- AgCu [P4/mmm], +1.5% uniaxial strain along [001]: DFT (LDA) electronic DOS in a window of about ±0.2 eV centered on the Fermi energy 0.268 states/eV per atom, avg. Fermi velocity v_F 10.35 10⁵ m/s
- α-AuSe [No. 12], C2/m (form 2) before relaxation: r²SCAN+rVV10 electronic DOS in a window of about ±0.2 eV centered on the Fermi energy 0.141 states/eV per atom
- MnNiGeSn [No. 216]: DFT-PBE electronic DOS in a window of about ±0.2 eV centered on the Fermi energy 0.888 states/eV per atom, avg. Fermi velocity v_F 3.515 10⁵ m/s, spin polarisation near the Fermi level -23.12 %, maximum local spin moment 3.603 μ_B
- PbBi2RuO6 [Pmm2], at 12 GPa: optB86b-vdW electronic DOS in a window of about ±0.2 eV centered on the Fermi energy 0.323 states/eV per atom
- NiAg2 [No. 139]: WC (remark: doubtful) electronic DOS in a window of about ±0.2 eV centered on the Fermi energy 0.663 states/eV per atom
- TaVGe2 [No. 166]: DFT-PBE (remark: not the ground state) electronic DOS in a window of about ±0.2 eV centered on the Fermi energy 1.058 states/eV per atom, avg. Fermi velocity v_F 2.256 10⁵ m/s, spin polarisation near the Fermi level 37.09 %, maximum local spin moment 1.034 μ_B
- MnNiBAs [No. 6], at a pressure of 6 GPa: DFT-PBE electronic DOS in a window of about ±0.2 eV centered on the Fermi energy 0.439 states/eV per atom, spin polarisation near the Fermi level 4.89 %, maximum local spin moment 2.249 μ_B
- AuBiIn [F-43m]: DFT-PBEsol electronic DOS in a window of about ±0.2 eV centered on the Fermi energy 0.597 states/eV per atom, direction-averaged Drude plasma frequency 6.960 eV, ρ_0λ averaged over transport directions 9.610 10⁻¹⁶ Ω m²